Crystal & Symmetry & System & Method & Remark & Result \\
\hline
Cd3HgZn2S6 & P3m1 & N substituting for S (site 5 of 6), 1 in 18 & DFT (LDA) & doubtful: it includes the strain energy of another functional's geometry & substitution energy 3.29 eV \\
HfPdSi & No. 11 & - & DFT-HSE06 & - & computed band gap 0.00 eV \\
Cd4AsSe2I & I-42m & (100) surface, 6.2 Å film & DFT (LDA) & doubtful: it includes the strain energy of another functional's geometry & surface energy 0.43 J/m2 \\
InGa$_5$Sb$_6$ & No. 115 & aluminum dopant on a gallium site (site 3 of 3), 1 out of 10 & DFT (LDA) & doubtful: it includes the strain energy of another functional's geometry & substitution energy -0.07 eV \\
Pb$_3$Sn$_2$STe$_4$ & No. 160 & - & DFT-r2SCAN & doubtful & hole mass (harmonic mean over directions) 0.238 m_e \\
HgZn4STe4 & R3m & (11-20) surface, 4.3 Å film & DFT-HSE06 & - & computed band gap 2.98 eV \\
ordered In$_{0.75}$Ga$_{0.25}$Te$_{0.125}$Se$_{0.875}$ & - & neutral tellurium-on-gallium antisite (next to 1 In, 1 Se and 2 Te) in a sheet, 32-atom simulation cell & AM05 & - & net spin moment of the cell 1 μB; largest spin moment on one atom 0.421 μB \\
VPt$_4$ & No. 12 & tungsten dopant on a vanadium site, 1 out of 6 & r2SCAN+SOC & - & density of states within about 0.4 eV of the Fermi level 0.992 states/eV per atom \\
TlAuI6 & C2/m & - & DFT-PBEsol & without LO-TO splitting & highest zone-center phonon frequency 191 cm-1 \\
magnesium boron nitride (Mg$_3$BN$_3$) & No. 123 & lead dopant on a boron site, 1 out of 8 & SOGGA & doubtful & net spin moment of the cell 0.001 μB; largest spin moment on one atom 0.000 μB \\
TiNi$_2$Al$_5$ & No. 10 & indium dopant on an aluminum site (site 3 of 4), 1 out of 20 & DFT-PBEsol & - & substitution energy 0.91 eV \\
Ca$_5$Ag & No. 123 & (110) surface, 10.6 Å thick film & DFT-r2SCAN & - & surface energy 0.54 J/m2 \\
RbKAuSb & No. 38 & - & DFT-HSE06 & - & computed widest gap near the Fermi level 1.510 eV; computed gap between filled and empty levels 1.510 eV \\
Ag$_3$Al$_2$GaS$_6$ & No. 157 & - & vdW-DF3-opt2 & - & computed band gap 1.26 eV \\
Au$_5$Ag$_2$Al & No. 55 & (100) surface, 8.4 Å thick film & DFT-r2SCAN & doubtful: it includes the strain energy of another functional's geometry & surface energy 0.98 J/m2 \\
CuAlF$_6$ & No. 148 & - & DFT-PBEsol & - & volume 10.9 Å³/atom \\
TiCo$_6$Al$_5$ & No. 65 & (010) surface, 6.0 Å thick film & EAM (force field) & - & surface energy 1.33 J/m2 \\
BaRu$_2$O$_6$ & No. 55 & (010) surface, 10.1 Å thick film & MACE-MPA-0 (machine-learned potential) & - & surface energy 0.81 J/m2 \\
YSeS & No. 1 & - & DFT-r2SCAN & - & volume 24.8 Å³/atom \\
Co$_3$Al & No. 139 & - & DFT-PBEsol & - & density 7.706 g/cm³; mean distance to the nearest neighbour 2.425 Å; mean distance from Co to its 8 nearest neighbours 2.425 Å \\
Gd3ScCu16Ga4 & P-43m & - & PET-OMat-S (machine-learned potential) & - & formation energy -0.25 eV/atom \\
SrZn$_3$ & No. 166 & (11$\bar{2}$0) surface, 8.6 Å thick film & DFT-HSE06 & - & work function 3.45 eV \\
MoAl$_{12}$ & No. 204 & - & vdW-DF & - & density of states within about 0.4 eV of the Fermi level 0.356 states/eV per atom \\
Ga7N2P3As2 & P1 & neutral N interstitial, 28-atom cell & DFT-r2SCAN & - & largest shift of a host atom 0.596 Å \\